First-principles data

1. the gas-phase silylation NbF5 + SiH2Cl2 → Nb(SiHCl2)F4 + HF: transition-state theory with Eckart tunneling on ωB97M-V//ωB97X-D3(BJ) (remark: not checked against measurements) log10 of the fraction of collisions leading to reaction at 100 °C (high-pressure limit) -29.2, log10 of the fraction of collisions leading to reaction at 200 °C (high-pressure limit) -24.1, log10 of the fraction of collisions leading to reaction at 300 °C (high-pressure limit) -20.7, log10 of the fraction of collisions leading to reaction at 400 °C (high-pressure limit) -18.3
2. W(110) (clean surface), reaction Mo(C6H6)2 → C12H11Mo* + H* (by C-H scission), 1.13 nm² surface unit cell, gas-phase pressure of 10 Pa: transition-state theory on r2SCAN+rVV10 (remark: this method missed its lab check on sticking probabilities; a structure isn't fully relaxed; crowded by its periodic images) base-10 logarithm of the reactive sticking coefficient, 250 °C 0.0
3. pristine (100) surface of TiN, reaction [Cl]* + Ru(EtCp)2 → EtCp* + [Cl]Ru(EtCp) (Ru(EtCp)2 = bis(ethylcyclopentadienyl)ruthenium) at a full inhibitor layer of dichlorodimethylsilane (bound by SiMe2Cl2 → SiC2H6Cl* + Cl*; 1.7 per nm²), 1.78 nm² surface unit cell, gas-phase pressure of 10 Pa: transition-state theory on r2SCAN+rVV10 (remark: not checked against measurements; no saddle was found; the products lie above the transition state; with estimated vibrations) base-10 logarithm of the reactive sticking coefficient, 250 °C -31.7
4. gas-phase protolysis MoOF4 + HN(CH3)2 → MoO(N(CH3)2)F3 + HF: transition-state theory with Eckart tunneling on ωB97M-V//ωB97X-D3(BJ) (remark: this method missed its lab check on rates) log10 of the fraction of collisions leading to reaction at 100 °C (high-pressure limit) -8.6, log10 of the fraction of collisions leading to reaction at 200 °C (high-pressure limit) -7.8, log10 of the fraction of collisions leading to reaction at 300 °C (high-pressure limit) -7.3, log10 of the fraction of collisions leading to reaction at 400 °C (high-pressure limit) -7.0